Simulation summary

* amorphous SiO2 with 4.1 OH per nm², bis(cyclopentadienyl)cobalt adsorbed on a full inhibitor layer of bis(dimethylamino)dimethylsilane (bound by SiMe2(NMe2)2 + H* → SiC4H12N* + C2H7N; 2.1 per nm²), less one molecule per cell,, 1.45 nm² cell: r2SCAN+rVV10 (remark: not checked against measurements; one patch of a glass that a learned potential made; the reference layer relaxed to a lower form; the slab has a lower form) adsorption energy of the intact molecule, negative when bound -0.67 eV
* clean copper (111) surface, tetrakis(dimethylamido)hafnium adsorbed on a full inhibitor layer of iodoethane (bound by EtI → C2H5* + I*; 2.7 per nm²), less one molecule per cell,, 1.48 nm² supercell: rev-vdW-DF2//r2SCAN+rVV10 (remark: not checked against measurements) adsorption energy of the intact molecule, negative when bound -0.91 eV
* clean TiN(100) surface, dichlorodimethylsilane adsorbed, 1.16 nm² supercell: RPBE//r2SCAN+rVV10 (remark: not checked against measurements) adsorption energy of the intact molecule, negative when bound 0.30 eV
* clean molybdenum (110) surface, MoO2Cl2 adsorbed on a full inhibitor layer of trimethoxy(phenyl)silane (bound by SiPh(OMe)3 → SiC9H13O3* + ½ H2; 1.3 per nm²), 1.54 nm² supercell: optB88-vdW//r2SCAN+rVV10 (remark: not checked against measurements) adsorption energy of the intact molecule, negative when bound -4.34 eV